compound; space group; case; method; remark; result
HCOOH* dissociation into HCO* and OH* on Ru(10-15) with 5.9 preadsorbed C2H5 per nm²; -; in-plane cell area 1.35 nm²; RPBE//rev-vdW-DF2; "the layer has a lower arrangement that the search missed; the barrier may be too high, as the path starts above the reactants' lowest state; the layer rearranges into a higher form than its reference, and a lower one may exist; the search may have missed a lower arrangement of the layer"; energy of the transition state less that on the clean surface, both relative to the gas 1.87 eV
ZrHfO4; Pc; Sc-for-Hf substitution next to a C-for-O substitution, polar orthorhombic phase, Hf and Zr in alternate (001) planes, charge 0, spin 1/2, on the O site with 2 Hf and 1 Zr at a mean 2.11 Å, about C1 symmetry, nucleus: C with 1 O at 1.39 Å, 1 Hf at 2.23 Å, 1 Sc at 2.26 Å and 2 Zr at 2.36 to 2.60 Å, part of the defect and with the most spin; r²SCAN on HSE06 geometries; "this charge is never the stable one; in a test radical the isotropic part was over 25% off the all-electron value"; "isotropic ¹³C hyperfine coupling a 90.7 MHz; axial ¹³C hyperfine coupling b (A∥ = a + 2b) 60.6 MHz"
Al7BN8; Cm; Cr-for-Al substitution, atomically ordered alloy, substitution at the 4b Wyckoff site, 4 neighbouring N atoms, average site–N distance 1.90 Å; DD-RSH-CAM; -; "distance from the Cr atom to its nearest neighbour, N (charge -3) 2.05 Å; displacement of the Cr atom from the lattice site (charge -3) 0.36 Å"
a-In-Zn-O (cation ratio In:Zn = 1:1); -; "In atom (bonded to 5 O; 3.41 Å from the defect) at an O vacancy (charge 0; the missing O was bonded to 1 In and 2 Zn; nearest metals In at 1.2 Å, Zn at 1.8 Å, Zn at 1.8 Å, In at 3.4 Å and Zn at 3.5 Å)"; HSE06 on r²SCAN geometries; "such values missed their lab check, which had only other elements; a learned potential made the glass"; quadrupole coupling C_Q of ¹¹⁵In -155 MHz
reaction TiF4* → TiF3* + F* on Al-terminated γ-TiAl(110) precovered with 3.7 CH3CH(CH2)CH3 per nm²; -; in-plane cell area 1.37 nm²; RPBE//rev-vdW-DF2; "the surface itself rearranges; may include a further rebuilding of the surface"; "activation barrier from the adsorbed reactant 1.04 eV; energy of the transition state less that on the clean surface, both relative to the gas 1.41 eV"
cation-codoped polar orthorhombic HfO2 containing Al (12.5% of cation sites) and W (6.25% of cation sites); -; unstressed, one Hf26Al4W2O64 special quasi-random structure, single-domain, long axis labelled 1, positive 3 along the polarization relative to the fluorite parent phase; r²SCAN+rVV10; -; "clamped-ion piezoelectric constant e33 0.49 C/m²; internal-strain part of the piezoelectric constant e33 -2.56 C/m²; clamped-ion elastic constant C33 468 GPa"
reaction H2* + Cl* → HCl* + H* on Al/Cu-terminated η2-CuAl(001) (axes b < c < a); -; -; rev-vdW-DF2; not checked against measurements; reaction energy (each species adsorbed separately) 1.30 eV
the reaction Ru(acac)2(CO)2* → Ru(acac)2(CO)* + CO* on Al-terminated RuAl(100) precovered with 2.5 CH3 per nm²; -; 1.61 nm² cell, acac: acetylacetonate; rev-vdW-DF2; this method missed its lab check on clean surfaces' barriers; activation barrier from the adsorbed reactant 0.87 eV
the gas-phase protolysis TaH3Cp2 + CH3CH2OH → TaH2(CH3CH2O)Cp2 + H2; -; -; transition-state theory with Eckart tunneling on ωB97M-V//ωB97X-D3(BJ); this method missed its lab check on rates; "log10 of the reaction probability per collision (100 °C, high-pressure limit) -23.1; log10 of the reaction probability per collision (200 °C, high-pressure limit) -19.4; log10 of the reaction probability per collision (300 °C, high-pressure limit) -17.0; log10 of the reaction probability per collision (400 °C, high-pressure limit) -15.2"
amorphous SiO2 with one OH group to six Si (modelled as Si36O75H6); -; reaction Si-OH + CH3OH → Si-OCH3 + H2O of one molecule with one Si-OH bond, at one 1.61 Å bond picked for a low transition state, with the attacked Si bonded to 4 O, and the leaving O to 1 H and 1 Si at an angle of 120° to the bond; rev-vdW-DF2 on r²SCAN+rVV10 geometries; "barely checked against measurements; the glass is a bond-switching model; probably about 0.2 eV too low, to judge by coupled cluster on molecules"; "transition-state energy (relative to the free gas and the empty glass) 0.42 eV; activation barrier (from the molecule's lowest state beside the bond) 0.88 eV"
the reaction N2O* → N2* + O* on Mo(110) precovered with 1.7 PhEt per nm²; -; 1.75 nm² cell, PhEt: ethylbenzene; harmonic transition-state theory on RPBE//rev-vdW-DF2; "it may split as it lands; the layer rearranges into a higher form than its reference, and a lower one may exist; the search may have missed a lower arrangement of the layer; no saddle was found on the path"; "log10 of the forward rate constant in s⁻¹ (200 °C) 11.2; log10 of the forward rate constant in s⁻¹ (300 °C) 11.6; log10 of the forward rate constant in s⁻¹ (400 °C) 11.9"
HfF4 (-111) surface; -; reaction Hf* + F* + H(Me2amd)(g) → Hf(Me2amd)* + HF(g) (Me2amd = N,N'-dimethylacetamidinate) at a top Hf atom (originally bonded to 6 F), surface area of 1.78 nm² per cell; r²SCAN+rVV10; not checked against measurements; reaction energy of the ligand's uptake -0.58 eV
bare amorphous InGaZnO4; -; one impact of a neutral 25 eV Ar atom, incident along the normal, aimed at a point 0.1 Å from the middle of the widest gap between the top atoms, on a line that passes 1.13 Å from O 1.8 Å below the top and 1.83 Å from Zn 2.4 Å below the top, slab at 0 K; r²SCAN molecular dynamics; "not checked against measurements; the total energy wasn't well conserved; one trajectory, not a mean; a learned potential made the glass"; "kinetic energy of the reflected Ar 1.64 eV; share of its energy that the reflected Ar keeps 6.6 %"
amorphous In-Ga-Zn oxide (In:Ga:Zn = 5:1:6); -; metal with a share of the trapped electrons at an O vacancy (charge 0); HSE06 on r²SCAN geometries; "such values missed their lab check; a learned potential made the glass; some sites may ionize in a larger cell; some sites include a lasting rearrangement of the glass"; "size of the quadrupole coupling C_Q of ⁶⁷Zn (mean over 9 sites where that is Zn) 15.8 MHz; size of the quadrupole coupling C_Q of ⁶⁷Zn (lowest of 9 sites where that is Zn) 6.5 MHz; size of the quadrupole coupling C_Q of ⁶⁷Zn (highest of 9 sites where that is Zn) 20.6 MHz; scatter (1σ) of the size of the quadrupole coupling C_Q of ⁶⁷Zn (over 9 sites where that is Zn) 5.3 MHz; size of the quadrupole coupling C_Q of ⁷¹Ga (mean over 7 sites where that is Ga) 14.8 MHz; size of the quadrupole coupling C_Q of ⁷¹Ga (lowest of 7 sites where that is Ga) 10.4 MHz"
the reaction O2* → 2 O* on Ir(111) precovered with 1.9 hfac per nm²; -; 1.61 nm² cell, hfac: hexafluoroacetylacetonate; harmonic transition-state theory on r²SCAN+rVV10//rev-vdW-DF2; the same calculation in rev-vdW-DF2 missed its lab check on clean surfaces' barriers; "log10 of the forward rate constant in s⁻¹ (200 °C) 12.2; log10 of the forward rate constant in s⁻¹ (300 °C) 12.4; log10 of the forward rate constant in s⁻¹ (400 °C) 12.5; log10 of the backward rate constant in s⁻¹ (300 °C, per site at unit coverages) -9.0"
amorphous Ga2O3; -; "O atom (of a hydroxyl; neighbours Ga at 1.88 Å (which has 4 O), Ga at 1.94 Å (5 O); H at 0.976 Å; 0.98 Å from the defect) at interstitial H (charge +1; as a hydroxyl; nearest metals Ga at 2.4 Å, Ga at 2.5 Å, Ga at 3.0 Å, Ga at 3.1 Å and Ga at 3.2 Å), 1 eV broadening, energy scale calibrated to ZnO's measured peak"; r²SCAN with a full core hole; "such values missed their lab check; a learned potential made the glass"; "onset of the O K-edge absorption (where the cross-section reaches 0.25 Mb) 534.54 eV; centroid of the O K-edge absorption (over 528 to 548 eV) 539.58 eV; peak energy of the O K-edge absorption (1st of 2 peaks) 537.4 eV; peak energy of the O K-edge absorption (2nd of 2 peaks) 540.8 eV"